DFT results

Compound & System & Functional & Remark & Result \\
\hline
amorphous 4:1:1 indium-gallium-zinc oxide & O atom (bonded to 1 In, 1 Ga and 1 Zn; to 2 In, 1 Ga and 1 Zn without the defect; 2.62 Å from the defect) at interstitial H (charge -1; as H on metal; nearest metals Zn at 1.8 Å, In at 1.8 Å, In at 2.8 Å, Ga at 2.9 Å and In at 3.0 Å) & DFT-r2SCAN & not checked against measurements; a learned potential made the glass; usually not the lowest form at this charge; without the cell's charged background, about 0.2 eV higher per unit of positive charge; with the core hole its sign may differ & ΔE$_B$(O 1s, initial state) with respect to the pristine-film O average 0.33 eV; initial-state chemical shift of the O 1s XPS binding energy from the same atom's defect-free value -0.23 eV \\
antipolar Pbca ZrO$_2$ (201) slab in vacuum (8 cation layers) & indexed on a 10.1 × 5.3 × 5.1 Å cell, with 3 H2O taken up on each face per 75 Å² cell & LDA on r2SCAN+rVV10 geometries & not checked against measurements & energy measured from the monoclinic (P21/c) bulk and a reservoir of free H$_2$O at 0 K 144.6 meV per cation; bulk energy of the parent phase with respect to monoclinic P21/c bulk 26.4 meV per cation \\
elementary step cyclo-CH(SiI$_3$)CHCHCHCH* → (Cp)* + SiI$_3$* on the Si termination of IrSi(011) (cell axes b < a < c) & - & rev-vdW-DF2 & - & TS Si···C distance (bond cleavage) 2.57 angstrom; modulus of the imaginary harmonic frequency of the transition structure on a rigid slab 60 1/cm; net Bader charge of the adsorbate at the transition state -0.91 e; change in forward activation energy on including zero-point energy -0.08 eV \\
the second transition state in the aqueous cleavage of the Si-N bond of Si(NHSiH3)3-NH2 (a cluster model of silicon nitride) by F⁻ with NH4⁺ & 3 further explicit waters, etchant at 1 mol/L, its parts already together, associative path; at this point: Si-N breaks & ωB97M-V/SMD//B3LYP-D4 & - & Wiberg bond order between the central Si and the leaving N 0.11; IAO charge on the central Si atom 1.81 e; IAO charge on the leaving N -0.84 e \\
cubic zinc-blende GaN with 4.17% of the cations substituted by Lu & stress-free, one quasi-random Ga46Lu2N48 cell & DFT-r2SCAN & not checked against measurements & ΔE vs. wurtzite (B4) 19.1 meV per formula unit \\
V_O in a-Ga$_2$O$_3$ & 180-atom sample no. 6, Fermi level at the conduction band minimum, against ½O2 & HISS & a learned potential made the glass; not checked against measurements; corrected for the glass's own relaxation & formation energy of the most stable site plus percolation barrier for migration, charge +2 6.14 eV \\
4H-silicon carbide & sulfur-for-carbon substitution complexed with oxygen at an interstitial site, 4H polytype, charge 0, Cs symmetry & PBEsol at r2SCAN's lattice & the structure may be metastable in r2SCAN & ⟨d(O–Si)⟩ over 3 Si neighbors of the defect O 1.754 angstrom \\
MoCl$_4$* → MoCl$_3$* + Cl* on Mo(110) precovered with 6.2 O/nm² & 1.12 nm² cell & harmonic transition-state theory on RPBE//rev-vdW-DF2 & the layer rearranges into a higher form than its reference, and a lower one may exist; it may split as it lands; may be too fast, as any rise to the separated fragments isn't counted & decadic logarithm of the forward rate coefficient in s⁻¹ at 200 °C 7.7; decadic logarithm of the forward rate coefficient in s⁻¹ at 300 °C 8.6; decadic logarithm of the forward rate coefficient in s⁻¹ at 400 °C 9.2 \\